Calculations on PbSn2O3 [P2_1/m, no. 11] with PBE+D3(BJ) (remark: doubtful: it includes the strain energy of another functional's geometry) yield an energy of formation of -1.28 eV/atom.